First-principles data

1. Zn2IrY3 (space group P4/mmm, #123): r²SCAN DOS near EF (about ±0.2 eV) 0.619 states/eV per atom